Calculated properties

an adlayer of CH3 on Al/Ru-terminated RuAl(110), 1.01 nm² cell by RPBE//rev-vdW-DF2 (remark: not checked against measurements) -> average adsorption energy per adsorbate at a coverage of 1.0 nm⁻² (negative if bound) -1.58 eV, average adsorption energy per adsorbate at a coverage of 3.9 nm⁻² (negative if bound) -1.61 eV, average adsorption energy per adsorbate at a coverage of 5.9 nm⁻² (negative if bound) -1.51 eV, average adsorption energy per adsorbate at a coverage of 7.9 nm⁻² (negative if bound) -1.34 eV, average adsorption energy per adsorbate at a coverage of 8.9 nm⁻² (negative if bound) -1.24 eV, average adsorption energy per adsorbate at a coverage of 9.9 nm⁻² (negative if bound) -1.10 eV
CH3/θ-CuAl2(101) (Al/Cu-terminated), 1.41 nm² cell by rev-vdW-DF2 (remark: not checked against measurements; the surface itself rearranges; at best metastable in rev-vdW-DF2; may be far too high, as forms that rebuild the surface were set aside) -> average adsorption energy per adsorbate at a coverage of 10.7 nm⁻² (negative if bound) -1.67 eV
1,3-CHD/Ir(100), 1.19 nm² cell, chd: 1,3-cyclohexadiene by optB88-vdW//rev-vdW-DF2 (remark: not checked against measurements) -> average adsorption energy per adsorbate at a coverage of 0.8 nm⁻² (negative if bound) -2.85 eV, average adsorption energy per adsorbate at a coverage of 1.7 nm⁻² (negative if bound) -2.83 eV, average adsorption energy per adsorbate at a coverage of 2.5 nm⁻² (negative if bound) -2.41 eV, average adsorption energy per adsorbate at a coverage of 3.4 nm⁻² (negative if bound) -2.24 eV